crystal	case	method	remark	result
sinoite (disilicon dinitride oxide)	B_Si–H_i center, energetically preferred configuration in each charge state	hybrid DFT (HSE06)	the supercell may bias an open shell's anisotropy; a charge isn't stable at this strain; not checked against measurements	formation enthalpy change ΔHf of the defect (q = +1, EF = E_VBM) at +1.5% hydrostatic volumetric strain 155 meV; ΔE_form (+2% biaxial strain, (001) plane, q = +1, EF at VBM) 396 meV; ΔEf (q = +1, EF = E_VBM) at +1% strain under uniaxial stress along [100] 87 meV
anatase titanium dioxide	point defect Cr_Ti, energetically preferred configuration in each charge state	hybrid DFT (HSE06)	an unsure charge correction; the supercell may bias an open shell's anisotropy; not checked against measurements	formation enthalpy change ΔHf of the defect (q = -1, EF = E_VBM) at +1.5% hydrostatic volumetric strain 3 meV; ΔE_form (+2% biaxial strain, (001) plane, q = -1, EF at VBM) -161 meV; formation energy at +1% strain under [100] uniaxial stress relative to the unstrained crystal, charge state -1, energetically most favourable orientation, Fermi level at the valence band maximum -32 meV